Calculated properties

one Ga atom on free-standing monolayer 1H-MoS2 with O in place of one S of the upper face (where it lands from below) was studied in r2SCAN+rVV10 (remark: the spin state depends on the k-mesh), where its μ_Ga (Hirshfeld) equals 0.00 μ_B and its net spin moment equals 1 μ_B.

Within r2SCAN+rVV10, one Ga atom on free-standing monolayer 1T-TiS2 with one S vacancy in the upper face (at the transition state for passing through) (remark: the spin state depends on the k-mesh) is found to have a μ_Ga (Hirshfeld) of 0.12 μ_B and a net spin moment of 3.69 μ_B.